MACE-MPA-0+D3(BJ) (machine-learned potential) gives a two-dimensional structure of Hf1 S2 Se2 Sn1 (Pm) (2L) a cleaving energy of 0.41 J m⁻².
PBE predicts that Mo substituting for Ta in Ta2O5 (Pmmn) (25% Mo) (remark: doubtful: the moment doesn't fit the electron count, so bands are partly filled on this k-mesh) has a net spin magnetization integrated over the cell of 0.796 μB and a highest spin moment of any atom of 0.645 μB.
PBEsol gives chalcopyrite CuGaTe2 (110) (I-42d) (t_film = 6.4 Å) an ionization potential (IP) of 4.95 eV.
HSE06@PBE predicts that a (001) film of HfO2 (about 8 Å thick, with W for the outermost Hf) has a calculated VBM–CBM gap of 1.49 eV.
PBE+D3 predicts that Ba1 Si2 (P6/mmm) has a calculated VBM–CBM gap of 0.00 eV. In experiments on Ba1 Si2 (orthorhombic, Ba1 Si2 type, Pnma), the band gap is 1.3 eV (300 K, indirect; one of two listed values).
r2SCAN gives Li3 Mg2 (110) (C2/m) (t_film = 9.1 Å) (remark: doubtful: it includes the strain energy of another functional's geometry) a γ_surf of 0.69 J m⁻².
MEAM (force field) predicts that Mo1 Pt2 (001) (Immm) (t_film = 12.4 Å) has a γ_surf of 2.66 J m⁻².
PBEsol+D3(BJ) gives a two-dimensional structure of ordered Cd0.5Zn0.5Cl2 (C2/m) (1-layer slab) a cleaving energy of 0.39 J m⁻².
PET-OMat-S (machine-learned potential) gives Ag1 Al1 Li2 (110) (F-43m) (t_film = 8.8 Å) a γ_surf of 0.83 J m⁻².
r2SCAN predicts that a two-dimensional structure of Pt1 S3 Ta1 Te1 (remark: doubtful) has a workfunction of 5.11 eV.
PBEsol gives Mo3 Nb1 W2 (010) (Amm2) (t_film = 9.0 Å) (remark: doubtful: it includes the strain energy of another functional's geometry) a γ_surf of 3.30 J m⁻².
PET-MAD-S 1.6 (machine-learned potential) predicts that Ti2TaNbSi8 (Pm) has a B0 of 141 GPa.
GFN1-xTB (tight binding) predicts that ordered Al0.625In0.125Ga0.25P0.25As0.75 (Pm) has a GH of 28.40 GPa, a Young's modulus E in the Hill approximation of 74.36 GPa, a highest Γ-point phonon frequency of the simulation cell of 418.7 cm-1, a VRH Poisson's ratio of 0.309, an estimated Vickers hardness (empirical correlation) of 4.288 GPa and a polycrystalline longitudinal sound velocity of 4.967 km/s.
LDA predicts that a sheet of 3R-NbS2 (R3m) (3 layers) has a density of states within about 0.2 eV of the Fermi energy of 0.845 states/eV per atom.
PET-MAD-S 1.6 (machine-learned potential) gives a neutral Zr vacancy in HfZrC2 (P4/mmm) (32-atom cell, from the pure elements) an E_f of 9.01 eV.
r2SCAN predicts that the neutral Zr vacancy (site 2 of 2) in Hf1 N6 Ti3 Zr2 (P1) (supercell of 36 atoms) has a density of states within about 0.4 eV of the Fermi energy of 0.331 states/eV per atom.